Crystal	Space group	System	Theory	Remark	Result
CsRbHfBr₆	I4̄, #82	-	DFT (r2SCAN)	doubtful	static εr 7.7
HfC₂	P6/mmm, #191	cell parameters taken from HfB₂	DFT (LDA)	-	calculated energy gap 0.00 eV
GaB4P4Sb	Imm2	-	DFT (r2SCAN)	-	a-axis lattice constant 3.410 Å; lattice parameter b 3.413 Å; c-axis length 24.74 Å; volumetric mass density 4.136 g/cc; mean NN distance 2.062 Å
L12 ScIr3	Pm-3m	-	r²SCAN+rVV10	-	calculated energy gap 0.00 eV
AlSiO₃	P3̄1m, #162	-	DFT (PBEsol)	-	bulk modulus B0 157 GPa
Sc₂RuCd₂	I4/mmm, #139	-	hybrid DFT (HSE06)	-	volume per atom 19.9 Å³ per atom
HfIr₂B₂	I4/mmm, #139	-	DFT (PBEsol)	-	elastic stiffness constant C33 476.6 GPa; elastic stiffness constant C44 159.2 GPa; ν (Hill average) 0.270; longitudinal wave velocity of the polycrystalline aggregate 5.596 km s⁻¹; vt (polycrystal) 3.140 km s⁻¹; elastic-constant Debye temperature TD 452.5 K
YLiO₂	P6₃/mmc, #194	-	MACE-MPA-0 (machine-learned potential)	-	lowest Γ-point phonon frequency excluding acoustic modes (imaginary reported as negative) 16.18 cm-1
Na₂MgTiSe₄	I4̄, #82	pressurized to 1 GPa	hybrid DFT (HSE06)	-	lowest Γ-point phonon frequency excluding acoustic modes (imaginary reported as negative) 48.75 cm-1
FeMn₃Al₄	P4/mmm, #123	-	DFT (PBEsol)	doubtful: it relaxed to a cell whose proportions differ from the given one's by over 8%	magnetic moment per atom 0.75 Bohr magnetons per atom
KNaAg₂C₄N₄	P2/m, #10	pressurized to 8 GPa	hybrid DFT (HSE06)	-	volume per atom 14.7 Å³ per atom
MgIn₂Se₄	P4̄2m, #111	-	DFT (PBEsol)	without LO-TO splitting	maximum zone-center phonon frequency (no LO-TO splitting) 292 cm-1
YZrGe	P4/nmm, #129	-	hybrid DFT (HSE06)	-	bulk modulus B0 88 GPa
W₂MoC₂Si	Amm2, #38	-	MACE-MPA-0 (machine-learned potential)	-	volume per atom 12.3 Å³ per atom
BaAlCu₂	R3m, #160	-	hybrid DFT (HSE06)	without LO-TO splitting	maximum zone-center phonon frequency (no LO-TO splitting) 264 cm-1
TaRu₅Si₄	P4/mmm, #123	-	hybrid DFT (HSE06)	doubtful	DOS near EF (about ±0.2 eV) 0.296 states/eV per atom
TiGe	Immm, #71	-	HSEsol	-	DOS near EF (about ±0.2 eV) 0.551 states/eV per atom
Ti2MoCu	P4/mmm	-	hybrid DFT (HSE06)	-	calculated energy gap 0.00 eV
PbCu₂O₃	Cmmm, #65	-	HSE12	-	lowest Γ-point phonon frequency excluding acoustic modes (imaginary reported as negative) -134.0 cm-1
HfMo₂N₂	Immm, #71	-	PBEsol+DMFT	-	calculated energy gap 0.00 eV
Cr₂AlGaS₆	Cm, #8	-	hybrid DFT (HSE06)	doubtful: it includes the strain energy of another functional's geometry	ΔE_mix vs. Cmc21 CrAlS₃ and Cmc21 CrGaS₃ -0.038 meV/atom
Ba₂As₂O₇	Imma, #74	-	DFT (PBEsol)	-	enthalpy of formation -1.85 eV per atom
HfSi₃C₄	P4̄m2, #115	-	SevenNet-0 (machine-learned potential)	doubtful: the cell is unstable against strain in DFT	G_VRH 72.81 GPa; Young's modulus (Voigt–Reuss–Hill average) 195.1 GPa; elastic stiffness constant C11 360.0 GPa; elastic stiffness constant C12 72.38 GPa; elastic stiffness constant C13 167.6 GPa; elastic stiffness constant C33 293.8 GPa
Ba₄ZnCd	Cmmm, #65	-	hybrid DFT (HSE06)	-	DOS near EF (about ±0.4 eV) 0.865 states/eV per atom